Calculated properties

We ran r²SCAN on the (210) surface of cubic ZrMo₃ [Pm-3n, #223] and found that its surface energy is 2.22 J/m2. We ran GGA-PBE on the (103) surface of tetragonal CsPd₂PbSn [I4mm, #107] (remark: perhaps lowered by a distortion) and found that its surface energy is 0.30 J/m2. We ran r²SCAN on the (100) surface of monoclinic BaScPt₂ [P2₁/m, #11] and found that its surface energy is 0.49 J/m2. We ran GGA-PBE on the (001) surface of orthorhombic Li₄La₃Ge₄ [Immm, #71] and found that its surface energy is 0.96 J/m2. We ran r²SCAN on the (10-12) surface of trigonal Mg₃Ti₂O₅ [P-3m1, #164] and found that its surface energy is 1.40 J/m2. When the (010) surface of orthorhombic LaIr [Cmcm, #63] is calculated with GGA-PBE, the surface energy is 0.71 J/m2. We ran r²SCAN on the (111) surface of tetragonal BaLa₂PdO₅ [P4/mbm, #127] (remark: may be polar) and found that its surface energy is 1.31 J/m2. We ran r²SCAN on the (0001) surface of SnNbS2 [P3m1] and found that its surface energy is 0.07 J/m2.